| Formula | Space group | Functional | Result |
|---|---|---|---|
| C18H20Cu2I2N2O4S2 | P-1 | r2SCAN+rVV10 | mdh* 8.4 mₑ; Nv at 300 K 6.1e+20 per cm³; valence-band separation Ev1 − Ev2 0.09 eV |
| monoclinic Ce2NiF10·8H2O | P21/c | r2SCAN+U+rVV10 | mdh* 8.3 mₑ; Nv at 300 K 6e+20 per cm³; ΔE to next VB (same spin) 0.00 eV; energy spacing ΔE between the α- and β-spin valence-band tops 0.06 eV |
| boehmite (AlO(OH)) | Cmc21 | r2SCAN+rVV10 | mdh* 3.2 mₑ; Nv at 300 K 1.5e+20 per cm³; valence-band separation Ev1 − Ev2 0.62 eV |
| monoclinic platinum tin selenide PtSnSe4 | P2/m | r2SCAN+rVV10 | mdh* 0.85 mₑ; Nv at 300 K 2e+19 per cm³; valence-band separation Ev1 − Ev2 0.30 eV |